First-principles data

According to DFT (r2SCAN), Ag1 In1 Mg1 Pd1 (space group F-43m) has an electron–phonon coupling constant λ of 0.33, a relative contribution of the three lowest phonon branches to λ of 49 %, a T_c of 0.00 K, an anisotropic superconducting transition temperature of 0.00 K, an electronic specific heat coefficient γ including electron-phonon enhancement of 3.6 mJ/(K² mol of formula units) and a density of states at the Fermi level for both spins of 0.28 per eV per atom.
At the DFT (r2SCAN) level, C3 O2 Zr6 (space group C2/m) shows an electron–phonon coupling constant λ of 0.36, a relative contribution of the three lowest phonon branches to λ of 11 %, a T_c of 0.21 K, an anisotropic superconducting transition temperature of 0.24 K, a critical temperature T_c estimated with McMillan's equation of 0.25 K and a Tc (Allen-Dynes) of 0.25 K.